Calculated properties

Calculations on Re₂AuGa in #123 with GGA-PBEsol yield a density of states N(E) averaged over approximately EF ± 0.2 eV of 0.750 states/eV per atom and an average band velocity magnitude at EF of 4.682 10⁵ m/s.